Calculated properties

LAK predicts that a TiN(001)/a-Al$_2$O$_3$/TiN(001) stack (interface 2) (remark: one small model of the interface; the same calculation in HSE06 failed its lab check on electron barriers) has a p-type SBH, E$_F$ − E$_{VBM}$(oxide) of 3.73 eV.
LAK gives a stack of monoclinic HfO2(001) between TaN(001) electrodes (interface 1) (remark: one small model of the interface; the same calculation in HSE06 failed its lab check on electron barriers) a p-type SBH, E$_F$ − E$_{VBM}$(oxide) of 4.11 eV.
LAK gives amorphous Al$_2$O$_3$ between (0001)-oriented ruthenium electrodes (interface 2) (remark: one small model of the interface; the same calculation in HSE06 failed its lab check on electron barriers) a p-type SBH, E$_F$ − E$_{VBM}$(oxide) of 2.85 eV.
DFT-r2SCAN predicts that a stack of monoclinic HfO2(001) between TiN(111) electrodes (interface 2) (remark: one small model of the interface; the same calculation in HSE06 failed its lab check on electron barriers) has a p-type SBH, E$_F$ − E$_{VBM}$(oxide) of 3.65 eV.
DFT-PBEsol predicts that a stack of orthorhombic Hf0.5Zr0.5O2 between TiN(111) electrodes with 5.6 more O per nm² (interface 2) (remark: one small model of the interface; the same calculation in HSE06 failed its lab check on electron barriers) has a p-type SBH, E$_F$ − E$_{VBM}$(oxide) of 3.24 eV.
DFT-r2SCAN gives amorphous HfO$_2$ between (111)-oriented platinum electrodes (interface 1) (remark: one small model of the interface; the same calculation in HSE06 failed its lab check on electron barriers) a p-type SBH, E$_F$ − E$_{VBM}$(oxide) of 1.75 eV.
LAK predicts that a TaN(001)/a-Al$_2$O$_3$/TaN(001) stack (interface 1) (remark: one small model of the interface; the same calculation in HSE06 failed its lab check on electron barriers) has a p-type SBH, E$_F$ − E$_{VBM}$(oxide) of 4.11 eV.
LAK predicts that a stack of monoclinic HfO2(010) between W(110) electrodes with 5.6 more O per nm² (interface 2) (remark: one small model of the interface; the same calculation in HSE06 failed its lab check on electron barriers) has a p-type SBH, E$_F$ − E$_{VBM}$(oxide) of 3.15 eV.